Computed values

When a (100) film of Ca2MgPt2 (about 9 Å thick, with Ba for the outermost Ca) is calculated with HISS, the work function is 2.35 eV.